formula  case  method  remark  result
gallium phosphide (GaP)  P vacancy, total spin moment of 0 μB in the +1 charge state and 1 μB in the 0 charge state  hybrid DFT (HSE06)  one charge is never the lowest (negative U); such values missed their lab check  0 K emission peak width (FWHM) for capture of a CBM electron by the +1 charge state 0.13 eV; emission bandwidth at 0 K for hole capture by a center of charge 0 0.19 eV
amorphous In-Ga-Zn-O (In:Ga:Zn = 5:1:6)  O atom (bonded to 2 In and 2 Zn; 3.49 Å from the defect) at interstitial H (charge +1; as a hydroxyl; nearest metals In at 2.6 Å, In at 2.6 Å, Zn at 2.7 Å, Zn at 2.7 Å and In at 3.0 Å)  DFT (r2SCAN)  such values missed their lab check; a learned potential made the glass  oxygen-17 quadrupolar coupling C_Q -2.86 MHz; η_Q 0.45
chd adsorbed on Ir(111) precovered with 1.9 hfac per nm²  1.61 nm² cell, chd: 1,3-cyclohexadiene, hfac: hexafluoroacetylacetonate  RPBE//rev-vdW-DF2  the same calculation in rev-vdW-DF2 missed its lab check on clean surfaces; the clean surface's cell may differ in width  change in adsorbate binding energy from the clean surface (positive = weakened, negative = strengthened) 0.72 eV
gaseous SnCl3(OEt)  name: trichloro(ethoxo)tin  binary-encounter-Bethe (BEB) theory on Hartree-Fock orbitals with an ωB97M-V threshold  not checked against measurements  electron-impact ionisation rate coefficient for Maxwellian electrons at kT = 2 eV 2e-16 m³/s; electron-impact ionisation rate coefficient for Maxwellian electrons at kT = 3 eV 2.3e-15 m³/s
wurtzite AlN with Sr on 12.5% of the cation sites and Zr on 12.5% of the cation sites  stress-free, one quasi-random Al36Sr6Zr6N48 cell, uniform polarization reversal through the layered hexagonal structure  r²SCAN+rVV10  not checked against measurements  barrier height for polarization switching 211.4 meV per formula unit; energy of the switched state referenced to the as-built state, dopants staying on the same sites -15.4 meV per formula unit; spontaneous polarisation along c, taken as half the switched charge 117.8 μC/cm2
(100)-oriented Si0.5Ge0.5 with a 2×1 surface whose dimer atoms each carry one Cl  etch step H(g) → H (on the site's neighbour Ge), with the surface's Si-Ge parted (the first reaction of H• near the Si-Ge back bond of (*Ge)2SiCl2; once the site has reacted with 1 Cl2), near the site: one Ge that starts bonded to Si at 2.37, Si at 2.39, Si at 2.42 and Ge at 2.47 Å, 1.22 nm² cell  HSE06-D3(BJ)//r²SCAN+rVV10 with a ωB97M-V cluster correction  r2SCAN+rVV10 missed its lab check on barriers; another bond may react more easily; includes the strain of a crowded layer; one random arrangement of the alloy; semilocal DFT tends to lower or remove radicals' barriers; the saddle may be that of another motion  E(TS) − E(adsorbed reactants) 0.12 eV; relative TS energy (separated reactants = 0) 0.12 eV; activation energy of the reverse reaction 1.14 eV; overall energy barrier (largest rise from any state to a later one) 0.12 eV
reaction Ru(CH2CHCHCH2)(CO)3(g) + 0.6136 chd(g) → Ru(s) + 21/22 C6H6(g) + 19/22 CH2CHCHCH2(g) + 3/2 CO2(g)  chd: 1,3-cyclohexadiene  optB88-vdW//rev-vdW-DF2  this method missed its lab check, putting depositions too far uphill  E_elec(products) − E_elec(reactants) -1.05 eV; reaction Gibbs energy at 200 °C with all gaseous species at partial pressures of 1 bar -2.03 eV; reaction Gibbs energy at 300 °C with all gaseous species at partial pressures of 1 bar -2.22 eV; reaction Gibbs energy at 400 °C with all gaseous species at partial pressures of 1 bar -2.42 eV
N2 adsorbed on the Si-terminated (112) surface of tetragonal WSi2 precovered with Si at 14.5 nm⁻²  simulation cell of 1.24 nm² in the surface plane  rev-vdW-DF2  the surface itself rearranges; the layer rearranges into a lower form than its reference; an adsorbed state may be short-lived; the search may have missed a lower arrangement of the layer  net charge of the adsorbed species by Bader analysis -0.03 e; work-function difference between the surface with and without the adsorbate 0.04 eV; top harmonic vibrational frequency of the adsorbed species 2336 cm-1